Simulation summary

Calculations on the neutral silicon self-interstitial in 6R-calcium disilicide (R-3m) (calcium-rich, 24 atoms/cell) with revTPSS (remark: doubtful: it includes the strain energy of another functional's geometry) yield a formation enthalpy of 2.44 eV.

With PBE, we obtain for a neutral hydrogen interstitial in trigonal Al3N2P (P3m1) (24-atom supercell, referenced to the pure elements) a formation enthalpy of 0.35 eV.